## zinc blende GaAs [#216], iridium substituting for gallium, q = 0, S = 1, approx. Cs point group
DD-PBE0 on HSE06 geometries results
remark: the ground state is unsure
net unpaired spin on all arsenic atoms combined: 0.78 electrons
net unpaired spin on all gallium atoms combined: 0.39 electrons
net unpaired spin on all iridium atoms combined: 0.83 electrons

## alpha-GaN, complex of arsenic substituting for nitrogen and hydrogen at an interstitial site, spin-1/2 center with charge 0, near-Cs symmetry
r2SCAN on HSE06 geometries results
remark: this charge is never the stable one
net unpaired spin on all arsenic atoms combined: 0.01 electrons
net unpaired spin on all gallium atoms combined: 0.32 electrons
net unpaired spin on all hydrogen atoms combined: 0.22 electrons
net unpaired spin on all nitrogen atoms combined: 0.46 electrons